Calculated properties

Q: What does HSE06 + SOC give for p-type conduction in Ba2AlTaO6 (barium aluminum tantalate) [Fm-3m]?
A: The thermoelectric power (TEP) at 300 K with doping of 1e+18 per cubic centimetre is 736 μV/K, the thermoelectric power (TEP) at 300 K with doping of 1e+19 per cubic centimetre is 538 μV/K, the thermoelectric power (TEP) at 300 K with doping of 1e+20 per cubic centimetre is 341 μV/K and the thermoelectric power (TEP) at 300 K with doping of 1e+21 per cubic centimetre is 159 μV/K.

Q: What does HSE06 + SOC give for electrons as charge carriers in Tl2Hg2PdCl8 [C2/m]?
A: The thermoelectric power (TEP) at 300 K with doping of 1e+18 per cubic centimetre is -692 μV/K, the thermoelectric power (TEP) at 300 K with doping of 1e+19 per cubic centimetre is -494 μV/K, the thermoelectric power (TEP) at 300 K with doping of 1e+20 per cubic centimetre is -294 μV/K and the thermoelectric power (TEP) at 300 K with doping of 1e+21 per cubic centimetre is -86 μV/K.

Task: estimate the r²SCAN + SOC result for electrons in MgHg4Te5 [I-4m2] (remark: The undoped crystal's own electrons and holes change the coefficient by 10 μV/K or more up to 10¹⁸ per cm³ at 300 K, up to 10¹⁸ at 600 K and up to 10¹⁹ at 900 K, and the second set's often at heavier doping and lower temperature too. Those values hang on the gap, and on giving electrons and holes the same relaxation time. r2SCAN usually makes a gap too narrow. HSE06 gives these bands a gap of 0.22 eV).
Answer: thermoelectric power (TEP) at 300 K with doping of 1e+18 per cubic centimetre -84 μV/K and thermoelectric power (TEP) at 300 K with doping of 1e+19 per cubic centimetre -43 μV/K

Task: estimate the r²SCAN + SOC result for p-type conduction in Ti2Sn [P6_3/mmc] (remark: The undoped crystal's own electrons and holes change the coefficient by 10 μV/K or more up to 10²¹ per cm³ at 300 K, up to 10²¹ at 600 K and up to 10²¹ at 900 K, and the second set's often at heavier doping and lower temperature too. Those values hang on the overlap, and on giving electrons and holes the same relaxation time. HSE06 gives these bands no gap).
Answer: thermoelectric power (TEP) at 300 K with doping of 1e+18 per cubic centimetre 16 μV/K, thermoelectric power (TEP) at 300 K with doping of 1e+19 per cubic centimetre 18 μV/K, thermoelectric power (TEP) at 300 K with doping of 1e+20 per cubic centimetre 28 μV/K and thermoelectric power (TEP) at 300 K with doping of 1e+21 per cubic centimetre 56 μV/K

Task: estimate the HSE06 + SOC result for p-type conduction in Pb2(HF2)(PF6)F2 [P-1].
Answer: thermoelectric power (TEP) at 300 K with doping of 1e+18 per cubic centimetre 666 μV/K, thermoelectric power (TEP) at 300 K with doping of 1e+19 per cubic centimetre 468 μV/K, thermoelectric power (TEP) at 300 K with doping of 1e+20 per cubic centimetre 273 μV/K and thermoelectric power (TEP) at 300 K with doping of 1e+21 per cubic centimetre 104 μV/K

Task: estimate the r²SCAN + SOC result for electrons in BaZn2Sb2 [Pnma] (remark: The undoped crystal's own electrons and holes change the coefficient by 10 μV/K or more up to 10¹⁹ per cm³ at 300 K, up to 10²⁰ at 600 K and up to 10²⁰ at 900 K, and the second set's often at heavier doping and lower temperature too. Those values hang on the overlap, and on giving electrons and holes the same relaxation time. r2SCAN can close a real gap. HSE06 gives these bands a gap of 0.05 eV).
Answer: thermoelectric power (TEP) at 300 K with doping of 1e+18 per cubic centimetre -50 μV/K, thermoelectric power (TEP) at 300 K with doping of 1e+19 per cubic centimetre -79 μV/K, thermoelectric power (TEP) at 300 K with doping of 1e+20 per cubic centimetre -70 μV/K and thermoelectric power (TEP) at 300 K with doping of 1e+21 per cubic centimetre -21 μV/K

Q: What does HSE06 + SOC give for p-type conduction in SrCaAl2Si2N6 [P1]?
A: The thermoelectric power (TEP) at 300 K with doping of 1e+18 per cubic centimetre is 568 μV/K, the thermoelectric power (TEP) at 300 K with doping of 1e+19 per cubic centimetre is 370 μV/K, the thermoelectric power (TEP) at 300 K with doping of 1e+20 per cubic centimetre is 180 μV/K and the thermoelectric power (TEP) at 300 K with doping of 1e+21 per cubic centimetre is 49 μV/K.

Q: What does HSE06 + SOC give for electrons in AgAsF6 [R-3]?
A: The thermoelectric power (TEP) at 300 K with doping of 1e+18 per cubic centimetre is -432 μV/K, the thermoelectric power (TEP) at 300 K with doping of 1e+19 per cubic centimetre is -239 μV/K and the thermoelectric power (TEP) at 300 K with doping of 1e+20 per cubic centimetre is -83 μV/K.

Task: estimate the r²SCAN + SOC result for holes in In2GeS4 [Pnma] (remark: The undoped crystal's own electrons and holes change the coefficient by 10 μV/K or more up to 10¹⁸ per cm³ at 900 K, and the second set's often at heavier doping and lower temperature too. Those values hang on the gap, and on giving electrons and holes the same relaxation time. r2SCAN usually makes a gap too narrow. HSE06 gives these bands a gap of 1.30 eV).
Answer: thermoelectric power (TEP) at 300 K with doping of 1e+18 per cubic centimetre 493 μV/K, thermoelectric power (TEP) at 300 K with doping of 1e+19 per cubic centimetre 299 μV/K, thermoelectric power (TEP) at 300 K with doping of 1e+20 per cubic centimetre 139 μV/K and thermoelectric power (TEP) at 300 K with doping of 1e+21 per cubic centimetre 33 μV/K

Task: estimate the HSE06 + SOC result for electrons as charge carriers in roquesite (copper indium sulfide).
Answer: thermoelectric power (TEP) at 300 K with doping of 1e+18 per cubic centimetre -250 μV/K, thermoelectric power (TEP) at 300 K with doping of 1e+19 per cubic centimetre -93 μV/K and thermoelectric power (TEP) at 300 K with doping of 1e+20 per cubic centimetre -27 μV/K

Task: estimate the r²SCAN + SOC result for electrons as charge carriers in C6H4N10S2Zn [C2/c] (remark: The undoped crystal's own electrons and holes change the coefficient by 10 μV/K or more up to 10¹⁸ per cm³ at 900 K, and the second set's often at heavier doping and lower temperature too. Those values hang on the gap, and on giving electrons and holes the same relaxation time. r2SCAN usually makes a gap too narrow. HSE06 gives these bands a gap of 2.39 eV).
Answer: thermoelectric power (TEP) at 300 K with doping of 1e+18 per cubic centimetre -624 μV/K, thermoelectric power (TEP) at 300 K with doping of 1e+19 per cubic centimetre -426 μV/K, thermoelectric power (TEP) at 300 K with doping of 1e+20 per cubic centimetre -236 μV/K and thermoelectric power (TEP) at 300 K with doping of 1e+21 per cubic centimetre -76 μV/K

Task: estimate the HSE06 + SOC result for electrons as charge carriers in CdIn4As4Se [R3m].
Answer: thermoelectric power (TEP) at 300 K with doping of 1e+18 per cubic centimetre -109 μV/K and thermoelectric power (TEP) at 300 K with doping of 1e+19 per cubic centimetre -36 μV/K

Task: estimate the HSE06 + SOC result for electrons as charge carriers in monoclinic hafnium oxide [P2_1/c].
Answer: thermoelectric power (TEP) at 300 K with doping of 1e+18 per cubic centimetre -561 μV/K, thermoelectric power (TEP) at 300 K with doping of 1e+19 per cubic centimetre -364 μV/K, thermoelectric power (TEP) at 300 K with doping of 1e+20 per cubic centimetre -180 μV/K and thermoelectric power (TEP) at 300 K with doping of 1e+21 per cubic centimetre -61 μV/K

Task: estimate the HSE06 + SOC result for electrons in Ga2GeO5 [Pnnm].
Answer: thermoelectric power (TEP) at 300 K with doping of 1e+18 per cubic centimetre -348 μV/K, thermoelectric power (TEP) at 300 K with doping of 1e+19 per cubic centimetre -164 μV/K and thermoelectric power (TEP) at 300 K with doping of 1e+20 per cubic centimetre -46 μV/K

Q: What does r²SCAN + SOC give for electrons as charge carriers in parkerite-type Pd3Bi2Se2 (remark: The undoped crystal's own electrons and holes change the coefficient by 10 μV/K or more up to 10²¹ per cm³ at 300 K, up to 10²¹ at 600 K and up to 10²¹ at 900 K, and the second set's often at heavier doping and lower temperature too. Those values hang on the overlap, and on giving electrons and holes the same relaxation time. r2SCAN can close a real gap. HSE06 gives these bands no gap)?
A: The thermoelectric power (TEP) at 300 K with doping of 1e+18 per cubic centimetre is -6 μV/K, the thermoelectric power (TEP) at 300 K with doping of 1e+19 per cubic centimetre is -6 μV/K, the thermoelectric power (TEP) at 300 K with doping of 1e+20 per cubic centimetre is -6 μV/K and the thermoelectric power (TEP) at 300 K with doping of 1e+21 per cubic centimetre is -1 μV/K.

Q: What does HSE06 + SOC give for p-type conduction in alpha-lithium nitridovanadate?
A: The thermoelectric power (TEP) at 300 K with doping of 1e+18 per cubic centimetre is 522 μV/K, the thermoelectric power (TEP) at 300 K with doping of 1e+19 per cubic centimetre is 325 μV/K, the thermoelectric power (TEP) at 300 K with doping of 1e+20 per cubic centimetre is 146 μV/K and the thermoelectric power (TEP) at 300 K with doping of 1e+21 per cubic centimetre is 39 μV/K.

Q: What does HSE06 + SOC give for electrons as charge carriers in WSeS (tungsten sulfoselenide) [P-3m1]?
A: The thermoelectric power (TEP) at 300 K with doping of 1e+18 per cubic centimetre is -488 μV/K, the thermoelectric power (TEP) at 300 K with doping of 1e+19 per cubic centimetre is -291 μV/K, the thermoelectric power (TEP) at 300 K with doping of 1e+20 per cubic centimetre is -108 μV/K and the thermoelectric power (TEP) at 300 K with doping of 1e+21 per cubic centimetre is -33 μV/K.

Q: What does r²SCAN + SOC give for electrons as charge carriers in orthorhombic perovskite potassium calcium fluoride?
A: The thermoelectric power (TEP) at 300 K with doping of 1e+18 per cubic centimetre is -420 μV/K, the thermoelectric power (TEP) at 300 K with doping of 1e+19 per cubic centimetre is -228 μV/K and the thermoelectric power (TEP) at 300 K with doping of 1e+20 per cubic centimetre is -76 μV/K.

Q: What does HSE06 + SOC give for p-type conduction in x-dicalcium silicate (remark: The holes are so heavy that they may hop rather than move in bands, which the calculation assumes)?
A: The thermoelectric power (TEP) at 300 K with doping of 1e+18 per cubic centimetre is 770 μV/K, the thermoelectric power (TEP) at 300 K with doping of 1e+19 per cubic centimetre is 571 μV/K, the thermoelectric power (TEP) at 300 K with doping of 1e+20 per cubic centimetre is 372 μV/K and the thermoelectric power (TEP) at 300 K with doping of 1e+21 per cubic centimetre is 168 μV/K.

Q: What does HSE06 + SOC give for electrons as charge carriers in SiOF2 [Pnna]?
A: The thermoelectric power (TEP) at 300 K with doping of 1e+18 per cubic centimetre is -431 μV/K, the thermoelectric power (TEP) at 300 K with doping of 1e+19 per cubic centimetre is -236 μV/K and the thermoelectric power (TEP) at 300 K with doping of 1e+20 per cubic centimetre is -79 μV/K.

Q: What does r²SCAN + SOC give for holes in In2SiS3 [P-1]?
A: The thermoelectric power (TEP) at 300 K with doping of 1e+18 per cubic centimetre is 543 μV/K, the thermoelectric power (TEP) at 300 K with doping of 1e+19 per cubic centimetre is 347 μV/K, the thermoelectric power (TEP) at 300 K with doping of 1e+20 per cubic centimetre is 167 μV/K and the thermoelectric power (TEP) at 300 K with doping of 1e+21 per cubic centimetre is 49 μV/K.

Q: What does HSE06 + SOC give for holes in TiNbSbO6 [P-1]?
A: The thermoelectric power (TEP) at 300 K with doping of 1e+18 per cubic centimetre is 574 μV/K, the thermoelectric power (TEP) at 300 K with doping of 1e+19 per cubic centimetre is 376 μV/K, the thermoelectric power (TEP) at 300 K with doping of 1e+20 per cubic centimetre is 186 μV/K and the thermoelectric power (TEP) at 300 K with doping of 1e+21 per cubic centimetre is 48 μV/K.

Task: estimate the HSE06 + SOC result for electrons as charge carriers in BaBi4O6Br2 [I4/mmm].
Answer: thermoelectric power (TEP) at 300 K with doping of 1e+18 per cubic centimetre -110 μV/K, thermoelectric power (TEP) at 300 K with doping of 1e+19 per cubic centimetre -141 μV/K and thermoelectric power (TEP) at 300 K with doping of 1e+20 per cubic centimetre -51 μV/K

Task: estimate the r²SCAN + SOC result for p-type conduction in Dy2B4C [Immm] (remark: The undoped crystal's own electrons and holes change the coefficient by 10 μV/K or more up to 10²¹ per cm³ at 300 K, up to 10²¹ at 600 K and up to 10²¹ at 900 K, and the second set's often at heavier doping and lower temperature too. Those values, of which some even have their sign reversed, hang on the overlap, and on giving electrons and holes the same relaxation time. r2SCAN can close a real gap).
Answer: thermoelectric power (TEP) at 300 K with doping of 1e+18 per cubic centimetre -4 μV/K, thermoelectric power (TEP) at 300 K with doping of 1e+19 per cubic centimetre -4 μV/K, thermoelectric power (TEP) at 300 K with doping of 1e+20 per cubic centimetre -4 μV/K and thermoelectric power (TEP) at 300 K with doping of 1e+21 per cubic centimetre -5 μV/K